Formula; System; Theory; Remark; Free-surface segregation energy from an interstitial site in bulk NiSi2 (negative if bound) (solute on the NiSi2 fracture surface) [eV]
N interstitial at the NiSi2(111)/3C-SiC(111) coincidence interface with both sides Si-terminated; area per solute 1.13 nm², supercell with 9:13 surface cells, rotation angle 13.9°, in-plane strains in SiC of 2.9% and 2.9%; r²SCAN; "not checked against measurements; an idealized interface, with no sites tried inside the SiC; the conductor would break within itself first"; -1.01